Simulation summary

Compound; Case; Method; Remark; Result
OH-covered Cu2O(100) (5.6 bridging OH per nm²), a model for native Cu oxide; reaction WCl5 → WCl4* + Cl* (with one of the surface's O pulled off it and onto the W, so that the unit has no bond to the surface), 1.43 nm² surface unit cell; rev-vdW-DF2//r²SCAN+rVV10; "r2SCAN+rVV10 missed its lab check on barriers; a lower path may exist"; transition-state energy relative to the separated reactants -1.30 eV
Ru(0001) slab with an ordered (2×2) overlayer of O adatoms in threefold hcp positions (¼ monolayer); "N atom (in C6H18N3Ti; bonded to 2 C and Ti; one of 2 alike) of the adsorbed product of the step Ti(NMe2)4 → Ti(NMe2)3* + NMe2*, adsorbate coverage of 0.99 per nm²"; RPBE ΔSCF on r²SCAN+rVV10 geometries; "not checked against measurements; the product may have lower forms; the hole is probably overscreened in this small cell"; N 1s BE shift vs. N bonded to 2 C and Ti in Ti(NMe2)4(g) (adsorbate-free surface WF added) -0.02 eV
KNbO3(001) thin-film capacitor (polar tetragonal P4mm phase) with Rh-terminated RhAl(001) electrodes at zero bias (short circuit); ferroelectric thickness 17 cation layers, NbO2 terminal planes, CsCl-structure RhAl contacts strained to match the film, ideally abrupt interfaces, one domain; PBEsol on r²SCAN+rVV10 geometries; "the same calculation in HSE06 missed its lab check; the electrode is strained by up to 5.6%; sensitive to the k-mesh; carriers spilled into the film in r2SCAN+rVV10, so barriers and fields reflect a pinned band edge, not the interface"; "n-type SBH (polarization away from the interface) -0.13 eV; electron Schottky barrier height with polarization pointing toward the interface -0.47 eV; φBp at the interface where P points from the electrode into the film 1.68 eV; hole SBH at the interface on the head side of the polarization vector 2.02 eV"
free-standing HfO2 slab (parent phase: monoclinic P21/c, orientation: (100), cation layers: 6); uncapped, biaxial strain: -3%; HSE06 on r²SCAN+rVV10 geometries; not checked against measurements; "surface energy γ (mean of both faces, relative to the equally strained crystal) 1.91 J m⁻²; energy with respect to strain-free monoclinic bulk (P21/c) 596.2 meV per cation; excess energy of the equally strained parent bulk over the zero-strain bulk monoclinic polymorph (P21/c) 88.5 meV per cation; abs. face-to-face vacuum-level offset 0.00 eV"
Cl adsorbed on clean Cu(111), coverage 18.2 nm⁻²; surface unit cell of 0.66 nm²; r²SCAN+rVV10; "a rebuilt layer, which a real surface needn't reach; r2SCAN+rVV10's magnetism here may be an artefact"; "mean Bader charge before modification of surface Cu bonded to 2 Cl of the added atoms -0.03 e; mean QTAIM (Bader) atomic charge of surface Cu in the modified surface, 2 added Cl attached 0.39 e; average initial length of the Cu–Cu back bonds left unbroken by the modification, for surface Cu atoms that bond to 2 added Cl 2.511 Å; avg. Cu-Cu back bond length, modified surface, intact bonds, surface Cu with 2 added Cl 2.565 Å"
a shorted capacitor of wurtzite GaN (0001) between N-ended WN(0001) electrodes; 8 cation planes thick, NiAs-type WN strained to fit the film, abrupt single-domain model; PBEsol on r²SCAN+rVV10 geometries; "the same calculation in r2SCAN+rVV10 missed its lab check; an electrode reconstructed; includes any change in the interface's bonding"; n-type Schottky barrier for P away from the electrode relative to P toward it -0.06 eV
amorphous InGaZnO4; "Zn atom (neighbours O at 1.91, 1.98, 1.98 and 2.09 Å; nearest metal Zn at 2.98 Å; 2.79 Å from the defect) at interstitial H (charge +1; as a hydroxyl; nearest metals In at 2.4 Å, In at 2.7 Å, Zn at 2.8 Å, Ga at 2.8 Å and In at 2.9 Å)"; LAK ΔSCF on r²SCAN geometries; "not checked against measurements; a learned potential made the glass; without the cell's charged background, about 0.2 eV higher per unit of positive charge"; ΔBE(Zn 2p) relative to the Zn mean in the defect-free film 0.16 eV
neutral V atom interacting with a neutral Fe atom in vacuum; in the lowest electronic state located; scalar-relativistic r²SCAN; -; "E_HOMO at R = 0.2 Å -4.40 eV; E_HOMO at R = 0.25 Å -5.01 eV; E_HOMO at R = 0.3 Å -5.56 eV; E_HOMO at R = 0.35 Å -6.18 eV; E_HOMO at R = 0.4 Å -5.72 eV; E_HOMO at R = 0.45 Å -4.34 eV"